Simulation summary

Task: estimate the DFT-r2SCAN result for Mg12PdCu6 (Im-3).
Answer: dNN(Cu–Cu) 2.38 Å, distance between the nearest magnesium and copper atoms 2.51 Å and distance between the nearest magnesium and palladium atoms 2.90 Å

Q: What does DFT-r2SCAN give for CoSn6Yb3 (Cmcm, No. 63)?
A: The distance between the nearest cobalt and tin atoms is 2.48 Å, the dNN(Sn–Sn) is 2.96 Å and the distance between the nearest ytterbium and tin atoms is 3.16 Å.

Q: What does r2SCAN+U+rVV10 give for Br3Cl3TlW (Cm, No. 8)?
A: The distance between the nearest tungsten and chlorine atoms is 2.31 Å, the distance between the nearest tungsten and bromine atoms is 2.45 Å and the distance between the nearest thallium and chlorine atoms is 3.35 Å.

Task: estimate the r2SCAN+U result for CuLaO6SbSr (Pc, No. 7).
Answer: distance between the nearest antimony and oxygen atoms 1.96 Å, distance between the nearest copper and oxygen atoms 1.99 Å, distance between the nearest lanthanum and oxygen atoms 2.39 Å and distance between the nearest strontium and oxygen atoms 2.46 Å

Task: estimate the DFT-r2SCAN result for CaHF (calcium hydride fluoride) (F-43m, No. 216).
Answer: distance between the nearest calcium and fluorine atoms 2.35 Å and distance between the nearest calcium and hydrogen atoms 2.35 Å

Q: What does DFT-r2SCAN give for BaLa4O13Si3 (P63, No. 173)?
A: The distance between the nearest silicon and oxygen atoms is 1.62 Å, the distance between the nearest lanthanum and oxygen atoms is 2.31 Å and the distance between the nearest barium and oxygen atoms is 2.67 Å.

Q: What does r2SCAN+rVV10 give for C2H4CdCl2N4 (P21/c, No. 14)?
A: The distance between the nearest nitrogen and hydrogen atoms is 1.01 Å, the distance between the nearest carbon and nitrogen atoms is 1.17 Å, the distance between the nearest cadmium and nitrogen atoms is 2.32 Å, the distance between the nearest hydrogen and chlorine atoms is 2.32 Å and the distance between the nearest cadmium and chlorine atoms is 2.59 Å.

Q: What does DFT-r2SCAN give for AsSiTi (P4/nmm, No. 129)?
A: The dNN(Si–Si) is 2.45 Å and the distance between the nearest titanium and arsenic atoms is 2.63 Å.